| Formula | Space group | Case | Functional | Wavenumber of the lowest-lying optical phonon at the Brillouin zone centre (negative if imaginary) [cm^-1] |
|---|---|---|---|---|
| CaRh2GeP | #107 | - | PET-OMAD-S (machine-learned potential) | 139.6 |
| WMn2Pt | P4/mmm | +1.6% uniaxial strain along [110] | PET-OMat-S (machine-learned potential) | 102.8 |
| Ag2Ga2GeO6 | #12 | at 9 GPa | PET-OMAD-S (machine-learned potential) | 51.23 |
| MgSnCl6 | R-3 | - | DFT (r2SCAN) | 95.20 |